{"formula": "luzonite Ga0.75Al0.25As", "case": "N interstitial, atomically ordered alloy", "xc": "DD-RSH-CAM", "r_min(N–As), charge state q = +1 [angstrom]": 1.76, "r_min(N–As), charge state q = 0 [angstrom]": 1.80, "r_min(N–Al), charge state q = -1 [angstrom]": 1.82}